rev-vdW-DF2 run on CH3C(CH)CHC(CH3)CH2O on the (0001) surface of ruthenium finished: net Bader charge of the adsorbate = -1.06 e, ΔΦ_ads at an area of 1.02 nm² per adsorbate = -1.10 eV, maximum harmonic vibrational wavenumber of the adsorbate = 2997 cm^-1